Calculated properties

ZnTa3 (001) in P4/nmm
functional: r2SCAN
molecular H2O adsorption energy (DFT, r2SCAN): -0.52 eV

CoNi9 in Cmc21, (010) surface
functional: r2SCAN
molecular H2O adsorption energy (DFT, r2SCAN): -0.53 eV

Mo17Ti3FeNiS39 (001) in P1
functional: r2SCAN
molecular H2O adsorption energy (DFT, r2SCAN): -1.19 eV

V3ZnO6 (0001) in R3
functional: r2SCAN
molecular H2O adsorption energy (DFT, r2SCAN): -0.86 eV

InTi2N MAX phase (10-10)
functional: r2SCAN
molecular H2O adsorption energy (DFT, r2SCAN): -0.81 eV

MoNi20Zn2B6 in Fm-3m, (111) surface
functional: r2SCAN
molecular H2O adsorption energy (DFT, r2SCAN): -0.74 eV

Ti3Mg2N2 (0001) in R-3m
functional: r2SCAN
molecular H2O adsorption energy (DFT, r2SCAN): -0.40 eV

NiCoSi4 (101) in P4/mmm
functional: r2SCAN
molecular H2O adsorption energy (DFT, r2SCAN): -0.22 eV